First-principles data

the gas-phase ion-pair formation e⁻ + MgHCl → MgCl⁺ + H⁻ + e⁻ by CCSD(T)//ωB97X-D3(BJ) (remark: not checked against measurements) => thermochemical reaction threshold ΔE(0 K) 9.93 eV
(10-10) face of AlN with all outermost Al singly NH2-terminated and all outermost N singly H-terminated, reaction NH2* + aniline → NHPh* + NH3 (surface group's replacement), in-plane supercell area of 0.93 nm² by r²SCAN+rVV10 (remark: not checked against measurements) => reactant adsorption energy (negative if bound) -0.65 eV, E(separated products) − E(separated reactants) -0.22 eV, reaction energy at the best site found, after byproduct desorption and relative to the separated reactants -0.31 eV, ΔE (separated reactants → adsorbed products, before desorption) 0.84 eV
dissociative electron attachment to gas-phase WClBr yielding WBr⁻ + Cl by CCSD(T)//ωB97X-D3(BJ) (remark: not checked against measurements; a ground state's spin is unsure) => thermochemical reaction threshold ΔE(0 K) 2.75 eV
(0001) face of wurtzite-structure ZnO after hydroxylation, carrying 5.6 OH bridges per nm², O atom (in C2H5O3Zn; bonded to H and O; accepting an H bond from O, donating an H bond to O) of the adsorbed product of the step O-ZnEt* + O3 → O-Zn(CH2CH2-OOOH)* (earlier: ZnEt2 binds at O-H and loses Et as C2H6), adsorbed at an areal density of 0.92/nm² by HSE06 ΔSCF on r²SCAN+rVV10 geometries (remark: not checked against measurements; the slab has an unscreened polarization field; the product may have lower forms; less sure, as electrons probably drifted into a level that the hole pulls down) => ΔBE(O 1s) vs. O bonded to O in O3(g) -5.64 eV
Rh2Ge (Pnma), r2SCAN structure, axes b < a < c by r²SCAN + Boltzmann transport with a constant mean free path (remark: this method missed its lab check; the bands' parts of the mean Hall coefficient nearly cancel, so unequal scattering could change even its sign) => effective carrier density derived from the magnitude of the averaged Hall coefficient at 295 K 5.13 ×10²² cm⁻³, Hall mobility at 295 K divided by the mean free path in nm 0.837 cm² V⁻¹ s⁻¹
gas-phase dissociation HfCpMe⁻ → HfMe + Cp⁻ by ωB97M-V//ωB97X-D3(BJ) (remark: not checked against measurements) => ΔE of dissociation at 0 K 2.92 eV
Ga2O3 (amorphous), O atom (bonded to 3 Ga; 3.53 Å from the defect) at interstitial H (charge -1; as a hydroxyl; nearest metals Ga at 2.0 Å, Ga at 2.5 Å, Ga at 2.5 Å, Ga at 3.1 Å and Ga at 3.7 Å) by DFT-r2SCAN (remark: such values missed their lab check; a learned potential made the glass; metals trap two of the electrons, and in HSE06 such forms are almost never as stable as charge +1) => C_Q (e²qQ/h) of ¹⁷O 4.46 MHz, η (EFG) 0.58
polar orthorhombic (space group No. 29, Pca2_1) HfO2 containing Mo on 6.25% of cation sites and compensating cation-site vacancies on 3.12% of cation sites, 0 GPa, one Hf29Mo2O64 quasirandom supercell, spatially uniform +P to −P switching, cross-plane oxygen motion through Pbcm by DFT (LDA) (remark: not checked against measurements) => energy barrier to polarisation reversal, ΔE_b 150.0 meV per formula unit, ΔE(reversed − initial), same dopant site occupancy 3.8 meV per formula unit, spontaneous polarization P_s (half the switched charge along c) 67.3 μC cm⁻²